Crystal; Space group; Theory; Result; experimental value
LiAgGaF5; C2/c, No. 15; r²SCAN; splitting of the top two valence bands 0.00 eV; -
ordered W1.5Mo1.5Al; R32, No. 155; r²SCAN; "bare plasma frequency ωpl 4.27 eV; Fermi-surface rms average of vF 4.81 ×10⁵ m/s; ρ·λ 13.7 ×10⁻¹⁶ Ω m²; lowest plasma frequency ωp 4.27 eV; largest principal value of ωp 4.28 eV; ρλ product along the best axis 13.6 ×10⁻¹⁶ Ω m²"; -
Au2Ga; Cmc21, No. 36; r²SCAN; bulk modulus B0 122 GPa; -
SrLa2Ir; R-3m; r²SCAN; E_f -0.49 eV atom⁻¹; -
VIr3Ga2; P4/mmm; r2SCAN+SOC; "magnetic anisotropy constant K 0.73 MJ/m³; magnetocrystalline anisotropy energy 0.38 meV per magnetic atom"; -
BaSrGa4O8; P-31m; r²SCAN; splitting of the top two valence bands 0.00 eV; -
PbSb2O6; P-31m; r²SCAN; me* 0.44 mₑ; -
Hf4CuGe4; C2/m, No. 12; r²SCAN; product of resistivity and electron mean free path along the least favourable axis 26.7 ×10⁻¹⁶ Ω m²; -
NaBa2TcH6; Fm-3m, No. 225; HSE; computed Eg 2.14 eV; -
ZnHfN2; I41/amd, No. 141; r²SCAN; me* 0.38 mₑ; -
Ni2Pt; Cmcm, No. 63; r²SCAN; "product of resistivity and electron mean free path along the least favourable axis 7.89 ×10⁻¹⁶ Ω m²; spin polarization P of the electric current 13 %"; -
La4AgZn; P4/mmm, No. 123; r²SCAN; g(EF) 0.86 per eV per atom; -
VRh2Pt; Ama2; r²SCAN; "n(V 3d) per atom summed over filled states 3.8; centre of gravity of the occupied V 3d states with respect to the Fermi energy -2.48 eV; n(Rh 4d) per atom summed over filled states 8.2; centre of gravity of the occupied Rh 4d states with respect to the Fermi energy -3.24 eV; n(Pt 5d) per atom summed over filled states 8.8; centre of gravity of the occupied Pt 5d states with respect to the Fermi energy -4.39 eV"; -
Ba2ScV3O11; P21/c; r²SCAN; hole effective mass along the b axis 2.8 mₑ; -
NpCo2; R3m; r²SCAN; "maximum local spin magnetic moment μ_spin within a sphere 3.33 μ_B; min E(other magnetic orders) − min E(altermagnetic orders) -85 meV per magnetic atom"; NpCo2 (cubic Laves phase (MgCu2 type), Fd-3m): ordered moment = 0.5 μB (for Np, neutron diffraction or Mössbauer)
Cu3InO6; Cmmm; r2SCAN shifted to the HSE06 gap; "long-wavelength limit of the optical refractive index n∞ 3.06; high-frequency dielectric constant 9.38; refractive index at a wavelength of 589 nm 3.92; birefringence in the long-wavelength limit 0.278; birefringence Δn at 589 nm 0.282; direct absorption onset at α = 1 μm⁻¹ 1.92 eV"; -